First-principles data

- monoclinic Mg3S4Se2Zn3 (Cm), As dopant on a Se site (next to 2 Mg and 2 Zn), 1/6 substitution: GW (G0W0@r2SCAN) computed gap between filled and empty levels 1.624 eV